We ran r2SCAN with HSE06 band edges on Al_{i} in strontium aluminum sulfide SrAl2S4 [Fddd, No. 70] and found that its number of unpaired electrons in the +3 charge state is 0.00, its number of unpaired electrons in the +2 charge state is 1, its number of unpaired electrons in the +1 charge state is 0.00 and its number of unpaired electrons in the -1 charge state is 0.00.
We ran r2SCAN+rVV10 with HSE06 band edges on V_{Ba} in barium aluminum arsenide Ba3Al3As5 [R-3c, No. 167] (site 12c at 0 0 0.1) and found that its number of unpaired electrons in the 0 charge state is 0.00, its number of unpaired electrons in the -1 charge state is 1 and its number of unpaired electrons in the -2 charge state is 0.00.
When V_{Ga} in strontium scandium gallium oxide Sr2ScGaO5 [Ima2, No. 46] is calculated with r2SCAN with HSE06 band edges (remark: further charges may be stable), the number of unpaired electrons in the +3 charge state is 0.00, the number of unpaired electrons in the +2 charge state is 1, the number of unpaired electrons in the +1 charge state is 2, the number of unpaired electrons in the 0 charge state is 1, the number of unpaired electrons in the -2 charge state is 1 and the number of unpaired electrons in the -3 charge state is 0.00.
We ran r2SCAN with HSE06 band edges on N_{O} in calcium nickel oxide Ca4NiO6 [R-3c, No. 167] and found that its number of unpaired electrons in the +1 charge state is 2, its number of unpaired electrons in the 0 charge state is 1 and its number of unpaired electrons in the -1 charge state is 0.00.
We ran r2SCAN with HSE06 band edges on Sb_{Sn} in aluminum tin oxide Al4SnO7 [Pmn2_1, No. 31] (remark: further charges may be stable) and found that its number of unpaired electrons in the +1 charge state is 0.00, its number of unpaired electrons in the 0 charge state is 1 and its number of unpaired electrons in the -1 charge state is 0.00.
We ran r2SCAN with HSE06 band edges on O_{Sb} in half-Heusler YPtSb and found that its number of unpaired electrons in the 0 charge state is 1 and its number of unpaired electrons in the -1 charge state is 0.00.
When Mo_{Zn} in zinc molybdenum oxide Zn3Mo2O9 [P2_1/m, No. 11] (site 2e at 0.35 0.25 0.2) is calculated with r2SCAN with HSE06 band edges (remark: further charges may be stable), the number of unpaired electrons in the +4 charge state is 0.00, the number of unpaired electrons in the +3 charge state is 1, the number of unpaired electrons in the +2 charge state is 2, the number of unpaired electrons in the +1 charge state is 3 and the number of unpaired electrons in the 0 charge state is 2.
We ran r2SCAN with HSE06 band edges on W_{Ga} in zinc-blende GaAs [F-43m, No. 216] and found that its number of unpaired electrons in the +1 charge state is 2.
When Li on Ca's site in CaAl2SiO6 [Cc] is calculated with r2SCAN with HSE06 band edges (remark: further charges may be stable), the number of unpaired electrons in the 0 charge state is 1 and the number of unpaired electrons in the -1 charge state is 0.00.
We ran r2SCAN with HSE06 band edges on S_{i} in ordered ZnSe0.2S0.8 [I-4m2, No. 119] and found that its number of unpaired electrons in the +1 charge state is 1, its number of unpaired electrons in the 0 charge state is 0.00 and its number of unpaired electrons in the -2 charge state is 0.00.
When Bi vacancy in LaPdBi [F-43m] is calculated with r2SCAN+rVV10 with HSE06 band edges (remark: further charges may be stable), the number of unpaired electrons in the +2 charge state is 1.
When Al_{Zn} in kesterite Ag2ZnGeS4 is calculated with r2SCAN with HSE06 band edges (remark: further charges may be stable), the number of unpaired electrons in the +1 charge state is 0.00 and the number of unpaired electrons in the 0 charge state is 1.
We ran r2SCAN with HSE06 band edges on V_{Cd} in ordered CdSiAs0.5P1.5 [C2, No. 5] and found that its number of unpaired electrons in the +2 charge state is 0.00, its number of unpaired electrons in the 0 charge state is 0.00, its number of unpaired electrons in the -1 charge state is 1 and its number of unpaired electrons in the -2 charge state is 0.00.
When C_{O} in alpha-Sr3(PO4)2 [R-3m, No. 166] (site 6c at 0 0 0.33) is calculated with r2SCAN with HSE06 band edges (remark: further charges may be stable), the number of unpaired electrons in the +4 charge state is 0.00, the number of unpaired electrons in the +2 charge state is 0.00, the number of unpaired electrons in the +1 charge state is 1, the number of unpaired electrons in the 0 charge state is 2, the number of unpaired electrons in the -1 charge state is 1 and the number of unpaired electrons in the -2 charge state is 0.00.
We ran r2SCAN with HSE06 band edges on V_{F} in zinc gold fluoride ZnAu2F8 [P2_1/c, No. 14] (site 4e at 0.07 0.1 0.19) (remark: further charges may be stable) and found that its number of unpaired electrons in the +1 charge state is 0.00, its number of unpaired electrons in the 0 charge state is 1 and its number of unpaired electrons in the -1 charge state is 0.00.
We ran r2SCAN with HSE06 band edges on V_{S} in CuNiSbS3 [P2_12_12_1, No. 19] (site 4a at 0.21 0.13 0.91) (remark: further charges may be stable) and found that its number of unpaired electrons in the +1 charge state is 1 and its number of unpaired electrons in the 0 charge state is 0.00.